First-principles data

* [Cr(NH3)4(OH)(H2O)]²⁺ complex in water, quartet state, octahedral geometry: B3LYP-D4/C-PCM with no outer waters length of the O–H bond to the most positive H atom 0.972 Å, ZPE 507.9 kJ mol⁻¹, CN(Cr) 6
* zinc-blende Si0.5Ge0.5, (F_i + Vac_Ge) complex, ordered alloy, total magnetic moment 0 μB for q = +1 and 1 μB for q = 0: HISS (remark: the same atoms are lower as another defect; one charge is never the lowest (negative U); other motions may carry the capture; such barriers missed their lab check, and real ones can be far lower) activation barrier for capture of an electron at charge +1, Marcus model 1.01 eV
* reaction RuCp2* → Ru(cyclo[CCHCHCHCH])(Cp)* + H* on Al-terminated RuAl(100) precovered with 5.0 C2H5 per nm², slab cell with a surface area of 1.61 nm²: rev-vdW-DF2 stretched C-H bond length in the TS geometry (bond breaking) 1.52 Å, magnitude of the imaginary frequency at the transition state in the rigid-slab approximation 1418 cm⁻¹, total net Bader charge of the adsorbed species in the TS geometry -0.55 e, ΔE_ZPE‡ for the forward reaction -0.17 eV
* OH* → H* + O* on Si-terminated CoSi2(111): rev-vdW-DF2 stretched O-H bond length in the TS geometry (bond breaking) 1.42 Å, magnitude of the imaginary frequency at the transition state in the rigid-slab approximation 1177 cm⁻¹, total net Bader charge of the adsorbed species in the TS geometry -1.24 e, ΔE_ZPE‡ for the forward reaction -0.14 eV
* SnF4(001), reaction SnCl3* + F* → Sn vacancy + SnFCl3(g) at a top Sn atom (originally bonded to 6 F), 1.65 nm² cell: ωB97M-V//r2SCAN+rVV10 (remark: not checked against measurements; a state may be metastable) E_des(etch product) 2.57 eV
* H-covered In0.5Ga0.5P(001)-2×2, reaction AsH3(g) + H* → AsH2* + H2(g) (exchange with a surface group; the molecule's H atom bonds to the surface group's H atom, and the rest of the molecule stays on the surface) at a surface P atom, one H on each dimer, 1.28 nm² cell: HSE06-D3(BJ)//r2SCAN+rVV10 (remark: not checked against measurements; one random arrangement of the alloy) E_ads before reaction (negative = bound) -0.47 eV, energy of reaction between isolated reactants and isolated products 0.34 eV, ΔE_rxn from the separated reactants to the adsorbed products, prior to desorption 0.27 eV, desorption energy of the gas-phase product 0.07 eV
* aluminium (Al) [Fm-3m], sheared along [11-2] on (111) with all other stress components relaxed to a constant 2 GPa hydrostatic tension, stress and strain in excess of their hydrostatic values: r2SCAN interatomic distance of the Al-Al neighbours stretched most by the load at 0% strain in shear 2.841 Å, interatomic distance of the Al-Al neighbours stretched most by the load at 1.4% strain in shear 2.860 Å, interatomic distance of the Al-Al neighbours stretched most by the load at 3.5% strain in shear 2.890 Å, interatomic distance of the Al-Al neighbours stretched most by the load at 7% strain in shear 2.944 Å, interatomic distance of the Al-Al neighbours stretched most by the load at 10.5% strain in shear 3.003 Å, interatomic distance of the Al-Al neighbours stretched most by the load at 14% strain in shear 3.065 Å
* adsorbate-free W(110) surface, ordered monolayer of the alkyne C6H10 (R-C≡CH → RCC* + ½ H2, R = butyl), 3.54 molecules/nm², 1 per cell: BEEF-vdW on rev-vdW-DF2 geometries (remark: not checked against measurements) average reaction energy per adsorbate (uncoated surface and gas as reference, negative = favourable) -3.64 eV, work function of the surface without the monolayer 5.05 eV
* β-trisilicon tetranitride, Hf_Si, overall spin moment 1 μB when the defect charge is -1, 0 μB when it is -2: HISS ΔQ (-1/-2) 2.26 amu^½ Å, largest atomic displacement between the -1 and -2 charge states 0.23 Å
* gas-phase reaction Si(CH3)3(N(C(CH3)(NCH3))(CH3)) → CH3NC(CH3)NCH2 + SiH(CH3)3: optB88-vdW//PBE0-D3(BJ) (remark: the same calculation in ωB97M-V missed its lab check on main-group barriers) Eyring activation enthalpy at 298 K (single step) 284.6 kJ mol⁻¹
* copper (Cu) [Fm-3m], freestanding 2.28-nm-thick (110)-oriented thin film, conduction along [001] at 300 K, 18 atomic planes thick: PBEsol on rescaled r2SCAN geometries (remark: not checked against measurements) ballistic conductance per unit width at E − EF = -0.2 eV 28.4 G₀/nm, ballistic conductance per unit width at E − EF = -0.1 eV 28.4 G₀/nm, ballistic conductance per unit width at E − EF = +0.1 eV 28.5 G₀/nm, ballistic conductance per unit width at E − EF = +0.2 eV 28.4 G₀/nm
* HF/fluorinated α-Al2O3(0001), θ(HF) = 5.8 nm⁻², bridging F before adsorption 15.3 nm⁻², 1.37 nm² slab cell: r2SCAN+rVV10 (remark: a rebuilt layer, which a real surface needn't reach) q_Al from Bader analysis before modification, averaged over surface Al that will bond to 1 added F 2.60 e, mean Bader charge of surface Al bonded to 1 added F, after modification 2.61 e, pre-modification mean length of intact back-bonds to F and O at surface Al sites that receive 1 added F 1.900 Å, mean interatomic distance along the retained back-bonds between surface Al bound to 1 newly introduced F and its F and O neighbours, following modification 1.869 Å